Compound  Symmetry  System  lab value  Method  Remark  Result
ordered Sn0.25Si0.75  R3m, #160  (11-20) face, 6.1 Å thick hydrogen-passivated film  -  DFT-PBE  -  theoretical band-gap energy 1.5 eV
ordered Sn0.5Si0.5O2  C2, #5  -  -  DFT-PBE  -  mean atomic volume 19 Å³/atom
β-vanadia  -  2D sheet, number of layers: 1  -  PBE+D3(BJ)  -  mean distance to the closest neighbouring atom 1.698 Å; thickness between the outermost atoms 7.086 Å; cell length a 3.538 Å; lattice parameter b 6.308 Å
rock-salt MgS  Fm-3m  As substituting for S, 3.7% As  -  vdW-DF-cx  -  theoretical largest Eg near the Fermi energy 2.091 eV; theoretical energy gap between occupied and unoccupied states 0.000 eV
TiSi  Cmmm  (010) surface, 4.1 Å film  -  SevenNet-l3i5 (machine-learned potential)  -  E_surf 1.3 J m⁻²
CoFe4  C2/m, #12  (100) face, 6.9 Å thick  -  DFT-PBEsol  doubtful  work function φ 4.7 eV
TaAs  I41md  (110) surface, 4.9 Å film  -  PET-OMat-S (machine-learned potential)  -  E_surf 1.5 J m⁻²
monoclinic indium(II) selenide  -  2D sheet, 4 monolayers  -  DFT (LDA)  -  ionization potential (IP) 5.6 eV
In2TeSe  R3m  sheet, 1 layer  -  PBE+D4  doubtful  electron affinity 4.1 eV
CaZrCo4Si4  C2/m  -  -  DFT-PBEsol  -  shortest interatomic distance d_min 2.199 Å
Ni2SrAs2  I4/mmm, #139  V_Sr^0, 25-atom supercell  -  DFT-PBE  -  average DOS within approximately ±0.4 eV of the Fermi level 0.681 states/eV per atom
wurtzite aluminium nitride  -  (10-10) face, 13.5 Å thick  AlN (P63mc): ionisation energy 9.5 eV (air-exposed epitaxial film, unchanged after sputter and anneal, synchrotron ARUPS)  DFT-PBEsol  -  ionization potential (IP) 5.7 eV
Zr2CN  P4/mmm, #123  -  -  rev-vdW-DF2  -  average DOS within approximately ±0.4 eV of the Fermi level 0.253 states/eV per atom; enthalpy of mixing ΔH_mix from the Fm-3m end members ZrN and ZrC -46.27 meV per atom
MoTaS4  P-6m2, #187  Br_S (next to 3 Mo), 1 of 16 replaced  -  r2SCAN+rVV10  -  average DOS within approximately ±0.4 eV of the Fermi level 0.408 states/eV per atom
MoTaO4  P21/c, #14  (001) face, 5.0 Å thick  -  DFT-PBE  -  work function φ 5.1 eV
V2TiHfO8  P2, #3  -  -  DFT-PBE  -  average DOS within approximately ±0.4 eV of the Fermi level 0.387 states/eV per atom; spin polarization around the Fermi energy 97.41 %; max. atomic spin moment ms 1.076 Bohr magnetons
CuCo  C2/m, #12  -  -  MEAM (force field)  -  min. optical phonon freq. at Γ (imag. as negative) 108.1 cm⁻¹
GeS2  P3221  (10-11) surface, 8.0 Å film  -  DFT (r2SCAN)  doubtful: it includes the strain energy of another functional's geometry  E_surf 0.5 J m⁻²
TaNb2CN2  P3m1  -  -  revPBE  -  average DOS within approximately ±0.4 eV of the Fermi level 0.396 states/eV per atom
AlGa2InAs4  Pm, #6  Se_As (next to 1 Al, 1 Ga and 2 In), dopant: Se, 6.25%  -  DFT-PBEsol  -  cell length a 7.102 Å; lattice parameter b 4.086 Å; c-axis length 7.100 Å; mean distance between the dopant and its 4 nearest neighbours 2.609 Å; change in cell volume per atom 1.066 %
Bi3SbTe6  Cm  sheet, 1 layer  -  rev-vdW-DF2  -  cleavage energy Ecl 0.3 J m⁻²
ordered Mg0.75Zn0.25O  Pmm2, #25  F_O (site 4 of 4), 1 of 16 replaced  -  DFT-PBEsol  -  cell length a 3.530 Å; lattice parameter b 4.231 Å; c-axis length 6.089 Å; mean distance between the dopant and its 5 nearest neighbours 2.206 Å; change in cell volume per atom 2.187 %
MoTiPdS6  Cm, #8  -  -  PBE+D3(BJ)  -  average DOS within approximately ±0.2 eV of the Fermi level 0.205 states/eV per atom
NiCoB2  Amm2, #38  (010) face, 4.3 Å thick  -  DFT-PBEsol  -  mean distance to the closest neighbouring atom 1.919 Å; film thickness measured between the outermost atomic centers 2.797 Å; shortest interatomic distance d_min 1.775 Å